First-principles data

GGA-PBEsol run on AlGa3Sb4O16 [#5] finished: ΔE_mix vs. Pnc2 GaSbO4 and Pnc2 AlSbO4 = 1.138 meV/atom
HSE run on AlGaSb2O8 [#3] (remark: doubtful: it includes the strain energy of another functional's geometry) finished: ΔE_mix vs. Pnc2 GaSbO4 and Pnc2 AlSbO4 = 0.714 meV/atom